{"formula": "Ba2ZnN2 (barium zinc nitride)", "sg": "I4/mmm", "case": "zinc-on-nitrogen antisite (ZnN)", "xc": "DFT-HSE06", "transition level above valence band (+3/+2) [eV]": 0.57, "transition level below conduction band (+3/+2) [eV]": 0.70, "transition level above valence band (+2/+1) [eV]": 0.83, "transition level below conduction band (+2/+1) [eV]": 0.45}